- V3As2 (P4/m): DFT (LDA) net magnetization 0.14 μ_B/atom
- Fe4MnPdPt4Ni2 (P4mm): DFT-r2SCAN net magnetization 1.66 μ_B/atom
- InMn4NiSe8 (F-43m): optB88-vdW net magnetization 0.95 μ_B/atom
- Ag2CoI4 (P-42m), spins up-up-down: PBEsol+SOC net magnetization 0.14 μ_B/atom
- HfFePd6 (P4/mmm), -2.4% biaxial strain in the (001) plane, other dimensions held: DFT-HSE06 net magnetization 0.56 μ_B/atom
- VPtGa (Cmcm), -4.5% uniaxial strain along [010], other dimensions held: DFT-r2SCAN net magnetization 0.00 μ_B/atom
- Fe3Co3Pt2Ni2 (Pm): DFT-PBEsol net magnetization 1.55 μ_B/atom
- CeLu2In3 (P4/mmm): DFT-PBEsol net magnetization 0.18 μ_B/atom